- amorphous InGaZnO4, Zn atom (bonded to 4 O; 3.31 Å from the defect) at an O vacancy (charge +2; the missing O was bonded to 2 In and 2 Ga; nearest metals Ga at 2.2 Å, In at 2.3 Å, Ga at 2.3 Å, In at 2.7 Å and Zn at 3.0 Å): LAK on r2SCAN geometries (remark: such values missed their lab check; a learned potential made the glass; includes a lasting rearrangement of the glass) C_Q(⁶⁷Zn) -15.0 MHz